DFT results

At the PBEsol level, the (11-20) surface of Au3In3Sn [R-3] (8.2 Å film) shows a surface energy σ of 0.55 J/m^2. At the r2SCAN+SOC level, a (101)-oriented Ti<sub>3</sub>Mo<sub>2</sub>Zn surface [P4/mmm, #123] (9.0 Å film) (remark: doubtful: it includes the strain energy of another functional's geometry) shows a surface energy σ of 2.37 J/m^2. At the PBEsol level, a (010)-oriented FeSeS surface [P2<sub>1</sub>/c, #14] (8.3 Å film) shows a surface energy σ of 1.36 J/m^2. According to HSE06, a (001)-oriented CsO<sub>4</sub>Br surface [I4<sub>1</sub>/amd, #141] (7.4 Å film) has a surface energy σ of 0.08 J/m^2. According to r²SCAN, a (11-20)-oriented YAgAl<sub>4</sub>Ge<sub>2</sub> surface [R-3m, #166] (4.2 Å film) has a surface energy σ of 1.03 J/m^2. According to r²SCAN, the (110) surface of B2 RhGa [Pm-3m] (4.2 Å film) has a surface energy σ of 1.60 J/m^2. At the PBEsol level, a (010)-oriented Ga<sub>6</sub>PAs<sub>5</sub> surface [Cm, #8] (17.9 Å film) shows a surface energy σ of 0.71 J/m^2. At the SOGGA level, the (010) surface of LaCrSe3 [Pnma] (5.9 Å film) (remark: doubtful: it includes the strain energy of another functional's geometry) shows a surface energy σ of 1.00 J/m^2. At the PBEsol level, a (100)-oriented Cr<sub>8</sub>N surface [P4<sub>2</sub>/mnm, #136] (12.4 Å film) shows a surface energy σ of 3.33 J/m^2. According to r²SCAN, a (11-20)-oriented In<sub>3</sub>Al<sub>2</sub>PSb<sub>4</sub> surface [R3m, #160] (8.8 Å film) has a surface energy σ of 0.49 J/m^2. At the r²SCAN level, a (010)-oriented PbCd<sub>2</sub>SeTe<sub>2</sub> surface [Cm, #8] (11.3 Å film) shows a surface energy σ of 0.23 J/m^2. According to r2SCAN+SOC, a (100)-oriented Rb<sub>2</sub>HgGeSe<sub>4</sub> surface [I-4, #82] (7.7 Å film) (remark: doubtful: it includes the strain energy of another functional's geometry) has a surface energy σ of 0.17 J/m^2. At the PBEsol level, the (100) surface of La4Cu2O [I4/mmm] (4.9 Å film) shows a surface energy σ of 0.88 J/m^2. According to HSE06, a (100)-oriented CaCoPdGe<sub>2</sub> surface [I-4m2, #119] (6.1 Å film) (remark: doubtful: it includes the strain energy of another functional's geometry) has a surface energy σ of 1.23 J/m^2. According to PBEsol, a (100)-oriented TlHfS<sub>2</sub>F surface [P2<sub>1</sub>/m, #11] (15.0 Å film) has a surface energy σ of 0.12 J/m^2. According to r2SCAN+SOC, a (11-20)-oriented Cd<sub>2</sub>Zn<sub>2</sub>S<sub>3</sub>Te surface [R3m, #160] (6.1 Å film) (remark: doubtful: it includes the strain energy of another functional's geometry) has a surface energy σ of 0.30 J/m^2. At the PBEsol level, a (001)-oriented PdAg<sub>2</sub> surface [Pnma, #62] (9.1 Å film) shows a surface energy σ of 1.27 J/m^2. According to PET-OMat-S (machine-learned potential), a (101)-oriented Nb<sub>5</sub>WMn<sub>4</sub> surface [P4/mmm, #123] (9.0 Å film) has a surface energy σ of 2.80 J/m^2. At the PBEsol level, a (001)-oriented Ti<sub>2</sub>Sn surface [I4/mmm, #139] (18.0 Å film) shows a surface energy σ of 2.84 J/m^2. At the PET-OMat-S (machine-learned potential) level, a (100)-oriented Sc<sub>3</sub>NiZn<sub>2</sub> surface [Cmmm, #65] (11.6 Å film) shows a surface energy σ of 1.08 J/m^2. According to PBEsol, a (010)-oriented Ba<sub>5</sub>SnS<sub>6</sub> surface [C2/m, #12] (13.3 Å film) has a surface energy σ of 0.60 J/m^2. At the PBEsol level, the (110) surface of Ta2WMn [Fm-3m] (4.4 Å film) shows a surface energy σ of 3.01 J/m^2. At the r2SCAN+SOC level, the (100) surface of Cs2TlCl5 [I4mm] (15.4 Å film) (remark: doubtful: it includes the strain energy of another functional's geometry) shows a surface energy σ of 0.11 J/m^2. According to r2SCAN+D3(BJ), a (100)-oriented CaLa<sub>2</sub>As<sub>2</sub> surface [P4/mbm, #127] (12.0 Å film) has a surface energy σ of 1.51 J/m^2. At the PBEsol level, a (11-20)-oriented Cd<sub>3</sub>Zn<sub>2</sub>S<sub>2</sub>Te<sub>3</sub> surface [R3m, #160] (4.3 Å film) shows a surface energy σ of 0.19 J/m^2. According to PBEsol, a (110)-oriented TaNi<sub>4</sub>Al<sub>5</sub> surface [P4/mmm, #123] (4.0 Å film) has a surface energy σ of 1.94 J/m^2. At the PET-OMat-S (machine-learned potential) level, a (10-10)-oriented La<sub>3</sub>IrSn<sub>3</sub>Ge<sub>2</sub> surface [P-62m, #189] (6.6 Å film) shows a surface energy σ of 0.53 J/m^2. According to HISS, a (010)-oriented IrCo<sub>5</sub>Al<sub>6</sub> surface [Cmmm, #65] (18.2 Å film) (remark: doubtful: it includes the strain energy of another functional's geometry) has a surface energy σ of 2.61 J/m^2. According to SevenNet-l3i5 (machine-learned potential), the (010) surface of CaMn2Bi2 [P21/m] (6.1 Å film) (remark: not the ground state) has a surface energy σ of 0.58 J/m^2. At the r²SCAN level, a (010)-oriented LiLa<sub>2</sub>O<sub>3</sub>H surface [Immm, #71] (9.3 Å film) shows a surface energy σ of 1.10 J/m^2. According to HSE06, a (11-20)-oriented MgHfAs<sub>2</sub> surface [R-3m, #166] (11.4 Å film) (remark: doubtful: it includes the strain energy of another functional's geometry) has a surface energy σ of 1.09 J/m^2. According to r2SCAN+D3(BJ), the (100) surface of ZnVO3 [Pnma] (5.1 Å film) has a surface energy σ of 1.30 J/m^2.